Simulation summary

Task: estimate the MACE-MPA-0 (machine-learned potential) result for ordered Mo2Ga0.5Al0.5C (space group P-6m2).
Answer: VRH shear modulus G 88.79 GPa, isotropic Young's modulus in the Voigt–Reuss–Hill (VRH) scheme 229.1 GPa, elastic constant C11 293.5 GPa, elastic constant C12 112.2 GPa, elastic constant C13 133.9 GPa and elastic constant C33 292.0 GPa